Simulation summary

| crystal | system | theory | remark | Co 2p3/2 core-level binding energy relative to E_F (calibrated against one experimental peak) [eV] |
|---|---|---|---|---|
| clean Co(0001) surface | surface Co atom (bonded to 9 Co, and to 2 C of the adsorbate; 0.2 Å above the adsorbate-free surface's top heavy atom) beside the adsorbed product of the step ZnEt* → Zn* + Et* (earlier: ZnEt2 dissociates at its bond to Et), coverage 1.19 × 10¹⁴ cm⁻² | r2SCAN ΔSCF on r2SCAN+rVV10 geometries | its lab check passed, but had no case like this; its calibration, in a metal, may not carry over; the product may have lower forms; about the mean of a spin-split line | 778.38 |